SrCu2Sn (space group R-3m)
functional: r2SCAN
bare Drude plasma energy: 4.62 eV
lowest principal unscreened plasma frequency: 2.93 eV
lowest bulk plasmon energy: 11.36 eV
Q<sub>LSP</sub> (−ε′/ε″) at 633 nm: 0.65
opaque-surface solar absorptance α<sub>sol</sub>: 43 %
visible light transmittance of a 10 nm film: 40 %

orthorhombic Ca3 Rh2 Zn3 (space group Cmcm)
functional: r2SCAN
Rh 4d electron count per atom (filled states): 9.0
normalized first moment of the occupied Rh 4d projected density of states about E<sub>F</sub>: -1.96 eV
Zn 3d electron count per atom (filled states): 10
normalized first moment of the occupied Zn 3d projected density of states about E<sub>F</sub>: -7.20 eV